{"compound": "OsLi₃O₄", "space_group": "Cmmm", "method": "r2SCAN, from the optical spectrum", "ωp,intra [eV]": 2.34}
{"compound": "Sr2Ca4In3N3", "space_group": "Cmcm", "method": "r2SCAN+rVV10, from the optical spectrum", "ωp,intra [eV]": 2.55}
{"compound": "Sn5Sb4Te3", "space_group": "P-3m1", "method": "r2SCAN+rVV10, from the optical spectrum", "ωp,intra [eV]": 4.73}
{"compound": "SrBi", "space_group": "P63/mmc", "method": "r2SCAN, from the optical spectrum", "ωp,intra [eV]": 4.31}
{"compound": "HgSr₂Na₂", "space_group": "I4/mmm", "method": "r2SCAN, from the optical spectrum", "ωp,intra [eV]": 3.56}
{"compound": "TiBF", "space_group": "P3̄m1", "method": "r2SCAN+rVV10, from the optical spectrum", "ωp,intra [eV]": 3.41}
{"compound": "PtMgSi", "space_group": "Pnma", "method": "r2SCAN+rVV10, from the optical spectrum", "ωp,intra [eV]": 4.78}
{"compound": "BiPtLi₂", "space_group": "F4̄3m", "method": "r2SCAN, from the optical spectrum", "ωp,intra [eV]": 5.84}
{"compound": "TaTe₄", "space_group": "P4/mcc", "method": "r2SCAN+rVV10, from the optical spectrum", "ωp,intra [eV]": 2.43}
{"compound": "umangite (Cu₃Se₂)", "method": "r2SCAN, from the optical spectrum", "ωp,intra [eV]": 2.46}
{"compound": "AgPdMg₂", "space_group": "Fm3̄m", "system": "wavelength: 633, thickness: 10", "method": "PBEsol, from the optical spectrum", "ωp,intra [eV]": 8.16}
{"compound": "MgCu2Si", "space_group": "P63/mmc", "method": "r2SCAN, from the optical spectrum", "ωp,intra [eV]": 5.96}
{"compound": "D023 Al₃Zr", "space_group": "I4/mmm", "method": "r2SCAN, from the optical spectrum", "ωp,intra [eV]": 4.44}
{"compound": "ordered Na₀.₅Li₀.₅Pd", "space_group": "P6̄m2", "system": "wavelength: 633, thickness: 10", "method": "r2SCAN, from the optical spectrum", "ωp,intra [eV]": 6.03}
{"compound": "SrZrPt", "space_group": "F-43m", "method": "r2SCAN, from the optical spectrum", "ωp,intra [eV]": 4.24}
{"compound": "Cd₂₁Ba₄Te₅", "space_group": "P321", "system": "wavelength: 633, thickness: 10", "method": "r2SCAN+rVV10, from the optical spectrum", "ωp,intra [eV]": 3.11}